Simulation summary

r2SCAN predicts that a (110)-oriented bismuth oxysulphide surface (space group Pnnm) (Bi-terminated, with O beneath, from the bulk band edges) has an ionization potential of 4.74 eV.

r2SCAN predicts that the (11-20) face of barium iridium oxide (Ba4IrO6) (space group R-3c) (terminated by 2 Ba, with 2 O beneath, from the bulk band edges) has an ionization potential of 2.01 eV.

r2SCAN+rVV10 with HSE06 band edges gives a vacancy on the Te sublattice in magnesium cadmium telluride (MgCd3Te4) (space group Amm2) (2b lattice site, (x, y, z) = (0.5, 0, 0.62), growth limit where this defect forms most easily) (remark: further charges may be stable) an E_form (E_F at midgap) of 1.83 eV.

r2SCAN predicts that a vacancy on the N sublattice neighboring a substitutional In impurity at the Ga site in gallium mononitride (remark: at or just beyond a band edge in HSE06) has a (0/-) acceptor level above the valence band of 2.68 eV.

PBE0 predicts that a vacancy on the N sublattice neighboring a substitutional B impurity at the Si site in sinoite (disilicon dinitride oxide) (remark: B_Si–v_N(+2) can rearrange into a lower defect; B_Si–v_N can rearrange into a lower defect) has a (2+/0) transition level above the valence band of 1.38 eV.

r2SCAN+rVV10 with HSE06 band edges gives a Ba-on-Sr antisite in barium strontium arsenide (BaSr2As2) (space group P-3m1) a number of unpaired spins in charge state +1 of 1 and a number of unpaired spins in charge state 0 of 0.00.

r2SCAN gives the (011) surface of Mo2N (space group Pmmn) (ending in N (out of MoN) over Mo (out of MoN) and Mo) a shift of the outer N atoms toward the vacuum, relative to the slab midplane of -0.24 Å.

r2SCAN+rVV10 with HSE06 band edges predicts that Si vacancy in BiSiSe3 (space group R-3) (in the growth that favours it most) (remark: further charges may be stable) has a defect formation energy at the valence band maximum (q = -2) of 1.83 eV, a defect formation energy at the valence band maximum (q = -3) of 3.44 eV and a defect formation energy at the valence band maximum (q = -4) of 5.18 eV.

r2SCAN with HSE06 band edges gives a substitutional C impurity at the As site in Ca3Ge2As4 (space group P2_1/c) (4e Wyckoff site, (x, y, z) = (0.03, 0.69, 0.22)) a (0/-) acceptor level above the valence band of 0.03 eV and a (0/-) acceptor level below the conduction band of 1.19 eV.

r2SCAN gives MgSeO3·2H2O (space group P2_1/c) an energy above the convex hull of 0.0 meV/atom, a cohesive energy of the solid of 3.92 eV per atom and a mass density of 2.92 g cm⁻³.

r2SCAN with HSE06 band edges predicts that Sr on Ag's site in LaAg3P2S8 (space group C2/c) (site 8f at 0.15 0.11 0.77, in the growth that favours it most) has an E_form (E_F at midgap) of 1.30 eV.

r2SCAN gives the (10-10) face of Ca-Pt-Ga compound CaPt3Ga2 (space group P6/mmm) (Ga-terminated, with 2 Pt beneath and, on the other side, CaPt-terminated, with Ga beneath) a mean surface energy γ of 1.51 J/m2 and an average tensile surface stress (τ_11 + τ_22)/2 of 1.2 N/m.

r2SCAN predicts that the (101) surface of Zr2CuSb3 (space group P-4m2) (ending in Sb over Sb and Zr) has a work function of 4.71 eV.

r2SCAN predicts that a (101)-oriented Cu2PSe4 surface (space group I-42m) (Se-terminated, with Cu beneath) has a surface energy of 0.27 J/m2.

r2SCAN predicts that the (111) face of W-Mo compound WMo2 (space group Fmmm) (Mo-terminated, with W beneath) has a work function of 4.26 eV.

r2SCAN predicts that F migration by the interstitial mechanism in Ni (space group Fm-3m) (fcc) has a migration energy (E_m) for three-dimensional transport of 0.83 eV.

r2SCAN gives an electron trapped by its own lattice distortion in orthorhombic tungstia (space group Pbcn) (remark: no self-trapped carrier was found) a polaron binding energy of 0.00 eV.

r2SCAN gives P_i migration in yttrium aluminium garnet (space group Ia-3d) (garnet, net charge +5) a migration energy (E_m) for three-dimensional transport of 3.17 eV.

CCSD(T) embedded in RPA+ predicts that Hf_i migration in boron nitride (zinc-blende, doubly positive) (remark: this method missed its lab check) has a migration energy barrier for 3D percolation of 3.81 eV.

DD-RSH-CAM gives interstitial O in Y2Si2O7 (space group P21/m) a (2+/+) double donor level above the valence band of 1.53 eV, a (2+/+) double donor level below the conduction band of 7.54 eV, a (+/0) donor level above the valence band of 2.37 eV, a (+/0) donor level below the conduction band of 6.70 eV, a (0/2-) transition level above the valence band of 3.80 eV and a (0/2-) transition level below the conduction band of 5.26 eV.

r2SCAN+rVV10 with HSE06 band edges gives a S-on-Se antisite in Si2SeS3 (space group Cm) (in the growth limit that most favours this defect) a defect formation energy at the valence band maximum (q = 0) of -0.03 eV.

HSE06 predicts that the (103) face of Ba-Mn-Bi compound BaMn2Bi2 (space group I4/mmm) (Mn-terminated, with Bi beneath, from the bulk band edges) has an electron affinity of 3.21 eV.

r2SCAN gives a randomly mixed alloy of CuB0.5Ga0.5Se2 (space group I-42d) an energy of mixing of 26.3 meV/atom, an alloy interaction parameter of 0.420 eV per shared site, a mass density of 5.64 g cm⁻³ and a deviation from Vegard's law, (V − V_Vegard)/V_Vegard of 0.0 %.

r2SCAN with HSE06 band edges gives a H interstitial in strontium scandium sulfide (SrSc2S4) (space group Pnma) (in the growth limit that most favours this defect) an E_form (E_F at midgap) of 1.40 eV.

HSE06 gives a randomly mixed alloy of In5.25Ga1.75Te10 (space group R32) a calculated band-gap energy of 1.78 eV.

r2SCAN gives the (01-1) face of silver platinum fluoride (AgPtF6) (space group P-1) (F-terminated, with F and 2 F beneath) a tensile surface stress τ averaged over in-plane directions of 0.6 N/m.

HSE06 gives Si_i migration in yttrium oxide fluoride (space group R-3m) (rhombohedral, net charge 0) (remark: In r2SCAN a form with the displaced host atom further from the guest, or the host further rearranged, lies up to 0.4 eV below the lowest compact form; In r2SCAN the search met a form with two or more host atoms on other elements' sites, 1.7 eV under the path's top) a migration barrier within the (0 0 1) plane of 0.98 eV.

HSE06 gives an O interstitial neighboring a substitutional Al impurity at the Si site in 4H-carborundum (space group P6_3mc) (remark: shallow levels aren't counted) a highest stable charge state of 1 e and a lowest charge at which the defect is stable of -3 e.

r2SCAN+U predicts that the (100) surface of FeSnF4 (space group P-1) (ending in half a plane of Fe over F) has a shift of the outer Fe atoms toward the vacuum, relative to the slab midplane of -1.26 Å.

HSE06 gives Mg on Zr's site next to Si on Zr's site in monoclinic ZrO2 (space group P21/c) (remark: the host may rearrange around Mg_Zr–Si_Zr(+1); a lower state of Mg_Zr–Si_Zr(+1) may be missing) a magnetic moment (q = +1) of 1 Bohr magnetons.

r2SCAN+rVV10 with HSE06 band edges gives Ni on Sn's site in β-SnSe (space group Cmcm) (remark: By its imaginary polar vibration the perfect crystal would distort at 0 K, and these numbers are for the undistorted form) a number of unpaired spins in charge state 0 of 2, a number of unpaired spins in charge state -1 of 1 and a number of unpaired spins in charge state -2 of 0.00.

r2SCAN+rVV10 with HSE06 band edges predicts that a vacancy on the Ge sublattice in K4GeSe4 (space group P-43n) (6c site (0.25, 0.5, 0)) (remark: further charges may be stable) has a (2+/+) double donor level above the valence band of 0.48 eV, a (2+/+) double donor level below the conduction band of 2.75 eV, a (+/0) donor level above the valence band of 1.30 eV, a (+/0) donor level below the conduction band of 1.93 eV, a (0/2-) transition level above the valence band of 2.13 eV and a (0/2-) transition level below the conduction band of 1.10 eV.